Ru-Pt compound Ru₉Pt in P-6m2 by SevenNet-l3i5 (machine-learned potential) → volume per atom 14.2 Å³/atom